We ran DFT-r2SCAN on the hydrogen-selenium pair (H_i–Se_S) in 2H-MoS2 (space group P6_3/mmc, hexagonal) (2H phase, at the experimental lattice parameters, q = -1) (remark: such values missed their lab check, which had only other elements) and found that its initial-state S 2p binding-energy shift from the perfect crystal (mean over 2 atoms 2.5 Å from the defect's centre) is -0.11 eV, its initial-state S 2p binding-energy shift from the perfect crystal (mean over 2 atoms 2.6 Å from the defect's centre) is -0.24 eV, its initial-state S 2p binding-energy shift from the perfect crystal (one atom 2.9 Å from the defect's centre) is -0.03 eV, its initial-state Mo 3d binding-energy shift from the perfect crystal (mean over 2 atoms 3.1 Å from the defect's centre) is -0.20 eV, its initial-state S 2p binding-energy shift from the perfect crystal (mean over 2 atoms 3.6 Å from the defect's centre) is -0.11 eV and its initial-state Mo 3d binding-energy shift from the perfect crystal (one atom 4.0 Å from the defect's centre) is -0.20 eV.